compound	symmetry	system	method	remark	result
the reaction CHCHCHCHCHC* → CHCHCCHCHC* + H* on Si-terminated C49-TiSi2(021) (axes a < c < b)	-	-	RPBE//rev-vdW-DF2	the barrier may be far too high, as the path may not begin at the reactant's lowest pose	reaction barrier measured from the adsorbed reactant 0.79 eV
I-doped Ti(0001) (one substitutional dopant, site 2.2 Å below the surface)	-	-	r2SCAN+rVV10 on rescaled rev-vdW-DF2 geometries	the same calculation in rev-vdW-DF2 missed its lab check on pure metals; magnetic, but relaxed without spin; reference state: magnetic, but relaxed without spin	ΔE_seg (this site minus the equivalent site at 4.5 Å depth) 0.57 eV
rutile TiO₂ with 2 Ti replaced by Al and 1 oxygen vacancy in a supercell of 8 formula units	-	lowest arrangement found, (101) film at -1% biaxial strain, space group P1, the ideal rutile cell's axes, single domain at 0 K and fixed strain	DFT (PBEsol)	the same calculation in r2SCAN+rVV10 missed its lab check; undoped rutile TiO2 comes out much too soft	min. principal dielectric constant (static) 28.5; middle eigenvalue of ε_static 30.9; largest eigenvalue of the static dielectric tensor 73.4
short-circuited ZrN(111)/GaN(0001)/ZrN(111) capacitor with a wurtzite film and Zr-terminated electrodes	-	8 cation planes thick, rock-salt ZrN strained to fit the film, abrupt single-domain model, at the interface that the polarization points toward	r2SCAN+rVV10	not checked against measurements; the film reconstructed here	interfacial N–Zr contact density (N in the film, Zr in the electrode) 34.2 per nm²; shortest N(film)–Zr(electrode) distance 2.40 Å; mean contact distance between the film's nitrogen and the electrode's zirconium atoms 2.40 Å; interfacial Ga–Zr contact density (Ga in the film, Zr in the electrode) 34.2 per nm²; shortest Ga(film)–Zr(electrode) distance 3.13 Å; mean contact distance between the film's gallium and the electrode's zirconium atoms 3.13 Å
Si dangling bond (backed by two Ge and one Si) with added OH near the interface of HfO2/SiO2 on Si0.75Ge0.25(001) strained to Si	-	0.6 Å into the Si0.75Ge0.25 from interface 4, the lower (001) face of Si0.75Ge0.25 against SiO2	DFT (r2SCAN)	one site in one model; this method missed its lab check	O–H interatomic distance, q = 0 0.963 Å; harmonic O-H stretching-mode wavenumber (q = 0) 3779 cm-1; anharmonic oxygen-hydrogen stretching wavenumber, charge 0 3602 cm-1; harmonic ν(O-D) at q = 0 2751 cm-1; anharmonic O-D stretch wavenumber at charge state 0 2657 cm-1
amorphous In-Ga-Zn oxide (In:Ga:Zn = 1:1:4)	-	O atom (bonded to 1 Ga and 2 Zn; 2.96 Å from the defect) at an O vacancy holding one H (charge -1; as H on metal; the missing O was bonded to 1 Ga and 2 Zn; nearest metals Zn at 1.6 Å, Zn at 1.7 Å, Zn at 2.1 Å, Zn at 2.2 Å and Zn at 3.3 Å)	DFT (r2SCAN)	such values missed their lab check; a learned potential made the glass; it may ionize in a larger cell; metals trap two of the electrons, and in HSE06 such forms are almost never as stable as charge +1; includes a lasting rearrangement of the glass	¹⁷O C_Q 4.53 MHz; asymmetry parameter of the nuclear quadrupole interaction 0.23
Sn(NMe2)4 adsorbed on bare monoclinic ZrO2(-111)	-	coverage 0.75 per nm², intact	r2SCAN+rVV10	-	d_min(Sn_ads-O_surf) 2.24 Å; d_min(N_ads-Zr_surf) 2.31 Å; largest Sn-N bond length change upon adsorption 0.177 Å; largest C-N bond length change upon adsorption 0.029 Å; largest C-H bond length change upon adsorption 0.012 Å
NH₃* → NH₂* + H* on acac-precovered Ru(0001) (1.9 acac/nm²)	-	1.59 nm² cell, acac: acetylacetonate	r2SCAN+rVV10//rev-vdW-DF2	the same calculation in rev-vdW-DF2 missed its lab check on clean surfaces' barriers; the barrier may be too high, as the path starts above the reactants' lowest state; the clean surface's cell may differ in width	transition-state energy relative to that on the clean surface, both referenced to the gas phase 0.18 eV
Y substituting for Zr paired with an O vacancy at the 180° domain wall on (100) in polar orthorhombic (Pca2₁) ZrO₂	-	with the tetragonal pattern reversed and the polar layers in register, charge +1, defect at (0, 0, 0) and (-0.25, -0.25, 0.25) of the non-polar parent's cell, 3-fold O site, one defect per 51 Å² of wall, wall moving with oxygen crossing the cation plane	r2SCAN+rVV10	not checked against measurements; the wall slides freely from some places; uncorrected for its images' field, which can attract the wall	ΔE_barrier for the DW to pass the defect, overall, easier direction 1.168 eV; largest overall uphill energy for the domain wall to get past the defect, harder of the two directions 1.236 eV
NF₂ adsorbed on the hydroxylated α-Al₂O₃ (0001) surface (15.3 bridging OH nm⁻²)	-	coverage 0.73 per nm², intact	rev-vdW-DF2//r2SCAN+rVV10	not checked against measurements	binding energy to the surface (negative if bound) -0.19 eV
transformation of CH₃C(O)OOH plus Ge(OH)(GeH₃)₂(SiH₃) into CH₃COOH plus Ge(OH)(GeH₃)(SiH₃)(OGeH₃) under aqueous conditions	-	undissociated molecules at 1 mol/L in pure water, no explicit solvent	r2SCAN-D4/SMD//B3LYP-D4	checked against only a few measurements	Gibbs free energy of reaction at 25 °C -349.2 kJ/mol
iridium	Fm3̄m	freestanding (111) thin film (t = 1.11 nm), 5 atomic layers, with 7.8 Cl atoms/nm² adsorbed in an ordered layer on the top face, 300 K, current along [1-21]	DFT (r2SCAN)	not checked against measurements; the adsorbed atoms are so close that they probably repel and overlap; for the clean film: its moments are unsure	G_bal/G_bal,clean along the same crystal direction 0.868
amorphous In-Zn oxide (In:Zn = 1:1)	-	O atom (bonded to 2 In and 2 Zn; 3.18 Å from the defect) at an O vacancy (charge +2; the missing O was bonded to 1 In and 3 Zn; nearest metals Zn at 1.9 Å, In at 2.1 Å, Zn at 2.2 Å, Zn at 3.1 Å and Zn at 3.2 Å)	LAK on r2SCAN geometries	such values missed their lab check; a learned potential made the glass	¹⁷O C_Q 2.16 MHz
HfO₂ on Si(001) with an interfacial SiO₂ layer	-	Si atom (bonded to 1 H at 1.53 Å, 1 O at 1.70 Å and 3 Si at 2.43 to 2.53 Å; bonded to the added H; 0.2 Å into the Si from the Si/SiO2 interface at the channel's upper face) at interstitial H (charge -1; 0.9 Å into the amorphous SiO2 from the Si/SiO2 interface at the channel's upper face) in a stack	HSE06 ΔSCF	atoms' shifts narrowly missed their lab check; one small model of the interface; the frozen core made Si's shifts 12% too large in test molecules	Si 2p binding energy shift with respect to the average in the interior of defect-free silicon 0.38 eV
asymmetric 27.8° grain boundary (2 -8 7)/(-10 4 1) (Σ13) in fluorite AuAl2	-	-	DFT (r2SCAN)	may depend on the cell's size	area-normalised excess volume 0.10 Å; shortest Al–Al interatomic distance 2.57 Å; nearest-neighbour Al–Au spacing (minimum) 2.49 Å; shortest Au–Au interatomic distance 2.96 Å
InGaZnO₄ in the amorphous state	-	O atom (bonded to 1 In and 2 Ga at 1.82 to 2.06 Å), defect-free, quenched sample 3	r2SCAN with semicore states	such values missed their lab check; a learned potential made the glass	¹⁷O C_Q 4.61 MHz
adsorbed CF₂O on Mo(110)	-	-	detailed balance with unit sticking on r2SCAN+rVV10//rev-vdW-DF2	the same calculation in rev-vdW-DF2 missed its lab check on binding energies; some starts fell apart, so it may be short-lived	base-10 logarithm of the desorption rate constant in s⁻¹ at 200 °C -0.9; base-10 logarithm of the desorption rate constant in s⁻¹ at 300 °C 2.2; base-10 logarithm of the desorption rate constant in s⁻¹ at 400 °C 4.3
the aqueous reaction H3PO4 + Y(OH)2(OYF(OH)(H2O))(H2O) → YF(OH)(OP(O)(OH)2)(H2O) + Y(OH)3(H2O)	-	undissociated molecules at 1 mol/L in pure water, no explicit solvent	ωB97M-V/SMD//B3LYP-D4	checked against only a few measurements	Gibbs free energy of reaction at 25 °C -34.1 kJ/mol; electronic reaction energy ΔE -35.7 kJ/mol
the reaction SiF* → F* + Si* on Si-terminated TaSi2(10-12)	-	-	harmonic transition-state theory on RPBE//rev-vdW-DF2	the surface itself rearranges; the barrier may be too low, as DFT didn't follow the whole path; a much lower path may exist	base-10 logarithm of the forward reaction rate constant in s⁻¹ at 200 °C -1.2; base-10 logarithm of the forward reaction rate constant in s⁻¹ at 300 °C 1.3; base-10 logarithm of the forward reaction rate constant in s⁻¹ at 400 °C 3.1; log10(k_rev/s⁻¹) at 300 °C, per site at unit coverages 2.4
α-quartz silicon dioxide	-	copper incorporated on the silicon sublattice, net spin 4 μB at charge +1 and 3 μB at charge 0	DFT (r2SCAN)	the same atoms are lower as another defect; one charge would lose its carrier to a band; this method missed its lab check	(0/+) thermodynamic transition level above the valence band edge -0.07 eV; (0/+) thermodynamic transition level below the conduction band edge 6.68 eV
isolated neutral Be–Mn diatomic system	-	lowest electronic state found, spin-unrestricted	scalar-relativistic r2SCAN	-	spin-squared expectation value ⟨S²⟩ at 0.8 Å 0.76; spin-squared expectation value ⟨S²⟩ at 0.9 Å 3.84; spin-squared expectation value ⟨S²⟩ at 1 Å 3.89; spin-squared expectation value ⟨S²⟩ at 1.1 Å 3.94; spin-squared expectation value ⟨S²⟩ at 1.2 Å 3.99; spin-squared expectation value ⟨S²⟩ at 1.3 Å 4.04
clean TiN (100) facet	-	reaction Ru(PhEt)(Et-chd) → Ru(PhEt)* + Et-chd* (Ru(PhEt)(Et-chd) = (1-ethyl-1,4-cyclohexadiene)(ethylbenzene)ruthenium) at a full inhibitor layer of 3-hexyne (bound by hexyne → C6H9* + ½ H2; 2.8 per nm²), less one molecule per cell,, 1.78 nm² cell, gas at 10 Pa	transition-state theory on optB88-vdW//r2SCAN+rVV10	not checked against measurements; a spectator ligand has slipped on or left its metal; from a constrained structure, not a true saddle; with estimated vibrations	Arrhenius Ea of the reaction from the adsorbed state at 250 °C 2.14 eV; log10(k/s⁻¹) from the adsorbed state at 250 °C -6.7; log10 kr (reverse reaction, kr in s⁻¹) at 250 °C -12.2; base-10 logarithm of the reactive sticking coefficient, 250 °C -15.1
pristine TiN(100) compared to amorphous Si₃N₄ bearing NH₂ (4.3 nm⁻²) and NH (4.3 nm⁻²)	-	initial uptake of tricarbonyl(2,3-dimethylbutadiene)ruthenium after the inhibitor bis(dimethylamino)dimethylsilane (100 Pa; a layer with a one-molecule gap in each cell wherever it stays), precursor at 10 Pa	transition-state theory on rev-vdW-DF2//r2SCAN+rVV10 (no better than guessing on published processes)	this method missed its lab check on sticking probabilities; first steps on ideal surfaces, not a film's selectivity; one patch of a glass that a learned potential made; the limits are for a further step that takes 1 s or no time; the slab has a lower form; this approach missed its lab check on selectivity; uptake on TiN(100) is rough	lower limit of log10(uptake rate on TiN(100) / uptake rate on Si₃N₄) at 150 °C 15.7; lower limit of log10(uptake rate on TiN(100) / uptake rate on Si₃N₄) at 250 °C 12.1; lower limit of log10(uptake rate on TiN(100) / uptake rate on Si₃N₄) at 350 °C 9.7; log10 of the TiN(100)/Si₃N₄ uptake rate ratio, upper limit, at 150 °C 17.1; log10 of the TiN(100)/Si₃N₄ uptake rate ratio, upper limit, at 250 °C 13.4; log10 of the TiN(100)/Si₃N₄ uptake rate ratio, upper limit, at 350 °C 10.9
Ga₂O₃ in the amorphous state	-	Ga atom (neighbours O at 1.84, 1.85 and 1.87 Å; nearest metal Ga at 2.73 Å; 1.8 Å from the defect) with the most spin in its sphere at an O vacancy holding one H (charge 0; as H on metal; the missing O was bonded to 3 Ga; nearest metals Ga at 1.7 Å, Ga at 1.8 Å, Ga at 1.9 Å, Ga at 3.3 Å and Ga at 3.3 Å)	HSE06 on r2SCAN geometries	not checked against measurements; a learned potential made the glass; this method's Ga and In couplings were 30 to 70% too small in two measured radicals; the isotropic part lacks core polarization; this form is never the stable one in HSE06	A_iso(⁶⁹Ga) 2867 MHz; smallest-magnitude principal value of the ⁶⁹Ga hyperfine tensor 2787 MHz; intermediate-magnitude ⁶⁹Ga A-tensor principal component 2790 MHz; largest-magnitude ⁶⁹Ga A-tensor principal component 3025 MHz
diamond-cubic germanium	-	substitutional cadmium impurity, charge -2, no free-carrier scattering, 1e20 defects/cm³	r2SCAN + T-matrix and Boltzmann transport	this method missed its lab check on dopants that give free carriers	κ_lat at room temperature with the defects modeled as pure mass disorder 54.7 W m-1 K-1; κL (300 K, defect IFC perturbation only) 39.2 W m-1 K-1
gaseous GaH2(SMe)	-	name: dihydrido(methanethiolato)gallium	binary-encounter-Bethe (BEB) theory on Hartree-Fock orbitals with an ωB97M-V threshold	not checked against measurements	total electron-impact ionization cross section at 10 eV 0.149 Å²; total electron-impact ionization cross section at 12 eV 0.756 Å²; total electron-impact ionization cross section at 15 eV 2.13 Å²; total electron-impact ionization cross section at 20 eV 4.57 Å²; total electron-impact ionization cross section at 30 eV 7.76 Å²; total electron-impact ionization cross section at 50 eV 10.1 Å²
the reaction CNH* → CN* + H* on Ni/Si-terminated NiSi(111)	-	-	RPBE//rev-vdW-DF2	not checked against measurements	ΔE_rxn (species adsorbed separately) -0.45 eV
the intermediate in the aqueous cleavage of the Ga-O bond of Ga(OH)2(H2O)-OZn(OH)(H2O)2 (a cluster model of an oxide of In, Ga, Zn or Sn, such as IGZO or ITO) by HF	-	3 further explicit waters, etchant at 1 mol/L, a path on which the metal first binds the new group; at this point: with the bond whole and a new group other than water on the metal	B3LYP-D4/C-PCM	-	Ga-O bond distance (bond to the leaving group) 1.871 Å; gallium–fluorine distance in the new bond 1.827 Å; angle of the new bond relative to the bond to the leaving group 107 °
4H-carborundum	P6₃mc	rhodium incorporated on the silicon sublattice, 4H polytype, hexagonal (h) Si site, charge +1, no free-carrier scattering, 1e20 defects/cm³, averaged over directions	r2SCAN + T-matrix and Boltzmann transport	this method missed its lab check on dopants that give free carriers; the defect's scattering is probably a little low	κL (300 K, defect IFC perturbation only) 300 W m-1 K-1
bare C54-TiSi₂(001) vs. a-SiO₂ (4.1 OH/nm²)	-	initial uptake of MoOCl4 with no inhibitor, precursor at 10 Pa	transition-state theory on r2SCAN+rVV10 (no better than guessing on published processes)	this method missed its lab check on sticking probabilities; first steps on ideal surfaces, not a film's selectivity; one patch of a glass that a learned potential made; the slab has a lower form; this approach missed its lab check on selectivity; uptake on TiSi2(001) may be too high	log₁₀ of the uptake-rate ratio of TiSi₂(001) to SiO₂ at 250 °C 1.2; log₁₀ of the uptake-rate ratio of TiSi₂(001) to SiO₂ at 400 °C 1.8; log₁₀ of the uptake-rate ratio of TiSi₂(001) to SiO₂ at 550 °C 2.3
the gas-phase dissociative ionization e⁻ + TaCl2Br2 → TaClBr2 + Cl⁺ + 2 e⁻	-	-	B2GP-PLYP-D3(BJ)//ωB97X-D3(BJ)	not checked against measurements; a ground state's spin is unsure	thermodynamic threshold energy at 0 K 17.43 eV
Co(CO)₃(a) → Co(CO)₂(a) + CO(a) on the cobalt (0001) surface	-	-	rev-vdW-DF2	the program warned about an electronic state	Co-O bond length in the transition state (breaking bond) 2.38 Å; magnitude of the imaginary frequency at the transition state in the rigid-slab approximation 90 cm-1; net charge on the adsorbate at the saddle point (Bader partitioning) -1.31 e; zero-point energy correction to the forward activation energy -0.02 eV